Within hybrid DFT (HSE06), an isolated sheet of HfS₂Se₂Sn (remark: doubtful) is found to have an ionisation energy of 6.3 eV.
Within HSE06@PBE, a sheet of PdPtSe2S2 (+1.5% uniaxial strain along a shortest lattice vector) is found to have an ionisation energy of 6.0 eV.
Within DFT (r2SCAN), an isolated sheet of NbReS₂Te₂ (in-plane εxx = εyy = +2.4%) (remark: doubtful) is found to have an ionisation energy of 4.4 eV.
Within DFT (PBEsol), a sheet of Si3C5 (+0.8% biaxial strain in its plane) (remark: doubtful) is found to have an ionisation energy of 4.9 eV.
Within revPBE, an isolated sheet of Sb₂SeTe₂ (in-plane εxx = εyy = +2%) (remark: doubtful) is found to have an ionisation energy of 5.1 eV.
Within DFT (PBEsol), an isolated sheet of MoTe₂ (uniaxial strain of +1.5% in the sheet plane, transverse to the shortest primitive vector) is found to have an ionisation energy of 4.9 eV.
An isolated sheet of ClIn was studied in revPBE, where its ionisation energy equals 5.3 eV.
An isolated sheet of ordered W₀.₅Mo₀.₅Se₂ was studied in DFT (PBE), where its ionisation energy equals 5.2 eV.
An isolated sheet of BiCl₄K was studied in DFT (PBE), where its ionisation energy equals 7.4 eV.
Within DFT (PBE), an isolated sheet of GaS is found to have an ionisation energy of 6.2 eV.
Within DFT (r2SCAN), an isolated sheet of ordered InTe₀.₅Se₀.₅ (remark: doubtful) is found to have an ionisation energy of 5.7 eV.
A sheet of MoS2 (+3% uniaxial strain along a shortest lattice vector) was studied in DFT (PBEsol), where its ionisation energy equals 6.0 eV.
Within hybrid DFT (HSE06), a sheet of Sn3S2Se4 (-0.8% biaxial strain in its plane) (remark: doubtful) is found to have an ionisation energy of 6.4 eV.
A sheet of Sn2S3Se was studied in AM05 (remark: doubtful), where its ionisation energy equals 6.3 eV.
An isolated sheet of ordered W₀.₅Mo₀.₅S₂ (uniaxial strain of -0.75% in the sheet plane, transverse to the shortest primitive vector) was studied in HSE06@PBE, where its ionisation energy equals 6.0 eV.
A sheet of MnBi2S4 was studied in hybrid DFT (HSE06), where its ionisation energy equals 6.2 eV.
A sheet of In4AlGaTe6 was studied in DFT (PBEsol) (remark: doubtful), where its ionisation energy equals 5.5 eV.
Within DFT (PBE), an isolated sheet of ordered GeTe₀.₅Se₀.₅ (uniaxial Δa/a0 = +1%, with a the shortest lattice vector) is found to have an ionisation energy of 4.4 eV.
Within DFT (PBEsol), a sheet of ZrSnS4 (+0.75% uniaxial strain in its plane, at right angles to a shortest lattice vector) is found to have an ionisation energy of 6.5 eV.
Within DFT (r2SCAN), a sheet of In3GaSe3S (+0.75% biaxial strain in its plane) (remark: doubtful) is found to have an ionisation energy of 6.2 eV.
An isolated sheet of GaSe was studied in HSE06@PBE, where its ionisation energy equals 6.2 eV.
Within HSEsol, a sheet of HfSe2 is found to have an ionisation energy of 6.2 eV.
Within DFT (PBE), an isolated sheet of Pt₃S₃SeTe₂ (in-plane εxx = εyy = +1%) (remark: doubtful) is found to have an ionisation energy of 5.0 eV.
An isolated sheet of HfS₂ (cell parameters taken from PtS₂) was studied in DFT (PBEsol), where its ionisation energy equals 6.1 eV.